Simulation summary

amorphous InGaZnO4 generated with a cooling rate of 3 K/ps, hydroxyl's O at interstitial H (charge +1)
functional: LAK ΔSCF on r2SCAN geometries
remark: a learned potential made the glass; without the cell's charged background, about 0.2 eV higher per unit of positive charge; some sites include a lasting rearrangement of the glass
core-level O 1s binding-energy shift (relative to its element's mean in the defect-free film, mean over 26 sites): 1.40 eV
core-level O 1s binding-energy shift (relative to its element's mean in the defect-free film, lowest of 26 sites): 0.85 eV
core-level O 1s binding-energy shift (relative to its element's mean in the defect-free film, highest of 26 sites): 1.93 eV
core-level O 1s binding-energy shift (relative to its element's mean in the defect-free film, mean over the 4 sites where it's bonded to 2 In and 1 Zn): 1.67 eV
core-level O 1s binding-energy shift (relative to its element's mean in the defect-free film, mean over the 3 sites where it's bonded to 1 In and 1 Ga): 1.30 eV
core-level O 1s binding-energy shift (relative to its element's mean in the defect-free film, mean over the 3 sites where it's bonded to 1 In, 1 Ga and 1 Zn): 1.27 eV

(101) surface of α-cristobalite SiO2 with a single-silanol density of 4.9 nm⁻², O atom (in C8H11O2Si; bonded to C and Si; accepting an H bond from O; one of 2 alike) of the adsorbed product of the step O-H* + SiPh(OMe)3 → O-SiPh(OMe)2* + MeOH, θ = 0.61 nm⁻²
functional: HSE06 ΔSCF on r2SCAN+rVV10 geometries
remark: not checked against measurements; the product may have lower forms
core-level O 1s binding-energy shift (relative to O bonded to C and Si in gaseous SiPh(OMe)3): 0.45 eV